Computed values

GGA-PBEsol predicts that niobium cluster containing 4 atoms on alpha-cristobalite SiO2(101), single silanol density 4.9 per nm² (lowest-energy isomer identified, without surface reaction) (remark: the same calculation in r2SCAN+rVV10 missed its lab check; may include a change of the surface itself; rests on an intact structure that is metastable against reacting with the surface; a lower structure may have been missed) has a −E_form per atom of the adsorbed cluster, relative to isolated adatoms (positive = stable) of 3.42 eV, a ΔE for detaching one adatom to infinite separation on the surface of 4.38 eV, an excess energy per atom relative to the bulk metal of 3.24 eV and a fragmentation energy, N → 2 + 2 atoms, both fragments adsorbed of 3.89 eV.
rev-vdW-DF2 gives a 5-atom Nb cluster on β-Si3N4(10-10) with 4.5 NH2 and 4.5 NH per nm² (lowest-energy isomer identified, without surface reaction) (remark: the same calculation in r2SCAN+rVV10 missed its lab check; rests on an intact structure that is metastable against reacting with the surface) a −E_form per atom of the adsorbed cluster, relative to isolated adatoms (positive = stable) of 3.01 eV, an excess energy per atom relative to the bulk metal of 2.51 eV and a fragmentation energy, N → 3 + 2 atoms, both fragments adsorbed of 4.03 eV.
HSE06+D3(BJ)//r²SCAN+rVV10 gives a 6-atom Zn cluster adsorbed on Si(111) whose top Si atoms each carry one CH3 (lowest-energy isomer identified, without surface reaction) (remark: the same calculation in r2SCAN+rVV10 missed its lab check; may include a change of the surface itself; a larger cell may hold a lower, longer shape) a −E_form per atom of the adsorbed cluster, relative to isolated adatoms (positive = stable) of 0.15 eV, an E_b = (E_slab + n E_atom − E_cluster/slab)/n of 0.35 eV and a fragmentation energy, N → 4 + 2 atoms, both fragments adsorbed of 0.27 eV.
rev-vdW-DF2 predicts that Re_6/m-HfO2(-111) (clean surface) (lowest-energy isomer identified, without surface reaction) (remark: the same calculation in r2SCAN+rVV10 missed its lab check; rests on an intact structure that is metastable against reacting with the surface) has a −E_form per atom of the adsorbed cluster, relative to isolated adatoms (positive = stable) of 3.24 eV, a ΔE for detaching one adatom to infinite separation on the surface of 3.66 eV, a fragmentation energy, N → 4 + 2 atoms, both fragments adsorbed of 4.93 eV and a fragmentation energy, N → 3 + 3 atoms, both fragments adsorbed of 5.00 eV.
r²SCAN+rVV10 gives Re_5 on one layer of hexagonal BN (h-BN) (lowest-energy isomer identified, without surface reaction) (remark: this method missed its lab check) a −E_form per atom of the adsorbed cluster, relative to isolated adatoms (positive = stable) of 3.56 eV, a ΔE for detaching one adatom to infinite separation on the surface of 5.21 eV, an excess energy per atom relative to the bulk metal of 4.18 eV, an E_b = (E_slab + n E_atom − E_cluster/slab)/n of 3.78 eV and a fragmentation energy, N → 3 + 2 atoms, both fragments adsorbed of 6.60 eV.